near-interface interstitial H atom in the HfO₂-on-GaN(0001) stack, 1.1 Å into the amorphous HfO2 from interface 1, the Ga face, (0001), of GaN against HfO2, bonded to 1 O at charge +1, bonded to 1 Ga + 1 Hf at charge -1
functional: hybrid DFT (HSE06)
remark: one site in one model; the H stays a proton, with its electrons on the stack's own atoms; this method missed its lab check
isotropic Hf-177 hyperfine coupling of the atom with the most spin (charge state 0): 288.9 MHz